Rh3Ti2 (space group I4/mmm) was studied in r2SCAN, where its ε″ (interband, 0.5 eV) equals 65, its ε″ (interband, 0.75 eV) equals 39, its ε″ (interband, 1 eV) equals 30, its ε″ (interband, 1.25 eV) equals 27, its ε″ (interband, 1.5 eV) equals 20 and its ε″ (interband, 2 eV) equals 19.
Within r²SCAN+SOC, MoMgCa2O6 (space group P21/c) is found to have a SOC-induced valence-band spin splitting of 0.00 meV, a spin-splitting coefficient αVB of 0.00 eV Å, a spin-orbit-induced spin splitting in the conduction band of 0.00 meV and a spin-splitting strength α in the conduction band of 0.00 eV Å.
Within r2SCAN, Al4Ti2Zr3 (space group C2/m) is found to have a volume scaling exponent of the magnetic moment of 3.56 and a modulus of hydrostatic compression of 105 GPa.
Within r2SCAN, InIr8Y3 (space group R3m) is found to have a mean net atomic charge of Y from Bader analysis of 1.75 e, a mean net atomic charge of Ir from Bader analysis of -0.75 e and a mean net atomic charge of In from Bader analysis of 0.75 e.
Within r²SCAN+rVV10, BSeF (space group P3m1) is found to have a nearest-neighbour bond length d(B–F) of 1.34 Å and a nearest-neighbour bond length d(B–Se) of 2.10 Å.
Within r2SCAN, Cr3FeAs4 (space group P2/m) is found to have a mean net atomic charge of Cr from Bader analysis of 0.97 e, a mean net atomic charge of Fe from Bader analysis of 0.68 e and a mean net atomic charge of As from Bader analysis of -0.90 e.
CsH5I2O6F4 (space group P21/c) was studied in r2SCAN, where its modulus of rigidity equals 10.6 GPa, its E equals 26.8 GPa, its Poisson's ratio ν equals 0.27, its density ρ equals 3.78 g/cm^3, its modulus of hydrostatic compression equals 18.5 GPa and its universal anisotropy equals 0.62.
Within r2SCAN, La4O3N (space group Cmmm) is found to have a nearest-neighbour bond length d(La–N) of 2.56 Å and a nearest-neighbour bond length d(La–O) of 2.59 Å.